Crystal; Symmetry; Method; Remark; Result; observed
indium sulfide (In2S3); R-3; DFT (r2SCAN); -; "maximum phonon frequency 341 cm^-1; highest zone-center longitudinal optical phonon frequency 339 cm^-1; phonon band center 184 cm^-1; first-moment Debye temperature 354 K; width of the widest forbidden frequency range between phonon bands 0 cm^-1; E_ZPE 34.3 meV per atom"; -
scheelite-type CaZnF4; -; DFT (r2SCAN); -; "maximum phonon frequency 523 cm^-1; highest zone-center longitudinal optical phonon frequency 523 cm^-1; phonon band center 256 cm^-1; first-moment Debye temperature 490 K; width of the widest forbidden frequency range between phonon bands 6 cm^-1; E_ZPE 47.5 meV per atom"; -
kilchoanite (tricalcium disilicate); -; DFT (r2SCAN); -; "maximum phonon frequency 1075 cm^-1; highest zone-center longitudinal optical phonon frequency 1075 cm^-1; phonon band center 431 cm^-1; first-moment Debye temperature 827 K; width of the widest forbidden frequency range between phonon bands 95 cm^-1; E_ZPE 80.2 meV per atom"; -
RhTe6Br3; R-3c; r2SCAN+rVV10; -; "maximum phonon frequency 207 cm^-1; highest zone-center longitudinal optical phonon frequency 207 cm^-1; phonon band center 113 cm^-1; first-moment Debye temperature 216 K; width of the widest forbidden frequency range between phonon bands 17 cm^-1; E_ZPE 21.0 meV per atom"; -
Gd2 O9 W2; P21/c; DFT (r2SCAN); -; "maximum phonon frequency 908 cm^-1; phonon band center 367 cm^-1; first-moment Debye temperature 704 K; width of the widest forbidden frequency range between phonon bands 32 cm^-1; E_ZPE 68.2 meV per atom; mass-specific isochoric heat capacity at 298 K 0.296 kJ/(kg K)"; -
CrP; Pnma; DFT (r2SCAN); may be too low, without LO-TO splitting; maximum phonon frequency 391 cm^-1; -
Ca1 O6 Te1 Zn2; R3; DFT (r2SCAN); -; "maximum phonon frequency 733 cm^-1; highest zone-center longitudinal optical phonon frequency 733 cm^-1; phonon band center 349 cm^-1; first-moment Debye temperature 669 K; width of the widest forbidden frequency range between phonon bands 47 cm^-1; E_ZPE 64.9 meV per atom"; -
Ba2 Bi2 O7; Imma; DFT (r2SCAN); -; "maximum phonon frequency 640 cm^-1; phonon band center 275 cm^-1; first-moment Debye temperature 527 K; width of the widest forbidden frequency range between phonon bands 17 cm^-1; E_ZPE 51.1 meV per atom; mass-specific isochoric heat capacity at 298 K 0.286 kJ/(kg K)"; -
Al1 Ga1 N2; Pmc21; DFT (r2SCAN); -; "maximum phonon frequency 848 cm^-1; highest zone-center longitudinal optical phonon frequency 848 cm^-1; phonon band center 476 cm^-1; first-moment Debye temperature 913 K; width of the widest forbidden frequency range between phonon bands 75 cm^-1; E_ZPE 88.5 meV per atom"; -
Li3 Sc3 Se8 Zr1; R-3m; DFT (r2SCAN); -; "maximum phonon frequency 325 cm^-1; highest zone-center longitudinal optical phonon frequency 325 cm^-1; phonon band center 162 cm^-1; first-moment Debye temperature 310 K; width of the widest forbidden frequency range between phonon bands 0 cm^-1; E_ZPE 30.1 meV per atom"; -
Ag2MnP2S6; C2/c; r2SCAN+rVV10; -; "maximum phonon frequency 582 cm^-1; highest zone-center longitudinal optical phonon frequency 577 cm^-1; phonon band center 238 cm^-1; first-moment Debye temperature 457 K; width of the widest forbidden frequency range between phonon bands 98 cm^-1; E_ZPE 44.3 meV per atom"; -
cadmium sulfide (CdS); R3m; r2SCAN+rVV10; -; "maximum phonon frequency 301 cm^-1; phonon band center 174 cm^-1; first-moment Debye temperature 335 K; width of the widest forbidden frequency range between phonon bands 86 cm^-1; E_ZPE 32.4 meV per atom; mass-specific isochoric heat capacity at 298 K 0.320 kJ/(kg K)"; CdS (wurtzite, P63mc): Debye temperature 215 K (calorimetric, low-temperature limit)
gallium telluride (GaTe); R-3m; r2SCAN+rVV10; -; "maximum phonon frequency 290 cm^-1; phonon band center 135 cm^-1; first-moment Debye temperature 258 K; width of the widest forbidden frequency range between phonon bands 78 cm^-1; E_ZPE 25.0 meV per atom; mass-specific isochoric heat capacity at 298 K 0.242 kJ/(kg K)"; GaTe (monoclinic, C2/m): Debye temperature 158 K
Y-cesium tin iodide; -; r2SCAN+rVV10; -; "maximum phonon frequency 143 cm^-1; highest zone-center longitudinal optical phonon frequency 143 cm^-1; phonon band center 63 cm^-1; first-moment Debye temperature 122 K; width of the widest forbidden frequency range between phonon bands 0 cm^-1; E_ZPE 11.8 meV per atom"; -
Sc3In3TiS8; R-3m; DFT (r2SCAN); "has imaginary modes; may be too low, without LO-TO splitting"; maximum phonon frequency 371 cm^-1; -
P1 Ru1 Se1; P21/c; DFT (r2SCAN); -; "maximum phonon frequency 413 cm^-1; highest zone-center longitudinal optical phonon frequency 411 cm^-1; phonon band center 253 cm^-1; first-moment Debye temperature 486 K; width of the widest forbidden frequency range between phonon bands 13 cm^-1; E_ZPE 47.1 meV per atom"; -